With HSE06-D3(BJ)//r2SCAN+rVV10 with a ωB97M-V cluster correction, we obtain for the etch step (*O)3Si(OH) + HF(g) + H2O(g) → (*O)2SiF(OH) + *OH + H2O(g) (HF breaking the Si-O back bond, with H2O as the proton's relay) on a-SiO2 with 2.1 OSiMe3/nm² and 2.1 OH/nm² (at the Si that starts bonded to O at 1.60, O at 1.61, O at 1.62 and O at 1.65 Å, whose 1.61 Å bond breaks, 1.45 nm² cell) (remark: r2SCAN+rVV10 missed its lab check on barriers; a better way to the gas may need less; a higher saddle may lie on the way; a lower path may exist; one patch of a glass that a learned potential made; one site of one small amorphous model) an overall Ea (max. rise from any state to a later one, incl. desorption) of 1.86 eV. With RPBE on rescaled rev-vdW-DF2 geometries, we obtain for Si migration at Nb(110) (toward the bulk) (1.6 Si atoms/nm², from its most stable site on the surface to that 2.15 to 4.3 Å deep) (remark: not checked against measurements; a lower route may have been missed; the saddle leads to a state with a displaced host atom) an overall activation energy (no ZPE) of 3.35 eV. Calculations on the ligand transfer F* + Sn(acac)2 → acac* + SnF(acac), which hands acac to a top Al atom (originally bonded to 5 F) on amorphous AlF3 (1.39 nm² cell) with r2SCAN+rVV10 (remark: this method missed its lab check on barriers; a higher saddle may lie on the way; a lower path may exist; a more strongly bound state lies off this path; one site of one small amorphous model; the barrier may be largely the molecule's release from another site; the saddle may be that of another motion) yield an overall activation barrier including product desorption (maximum energy increase from any state to a subsequent one) of 2.28 eV. With r2SCAN+rVV10, we obtain for the ligand transfer F* + AlCl(CH3)2 → Cl* + AlF(CH3)2, which hands Cl to a top Hf atom (originally bonded to 6 F) on HfF4 (-111) (1.78 nm² cell) (remark: this method missed its lab check on barriers; a higher saddle may lie on the way; a lower path may exist; a more strongly bound state lies off this path) an overall activation barrier including product desorption (maximum energy increase from any state to a subsequent one) of 1.74 eV.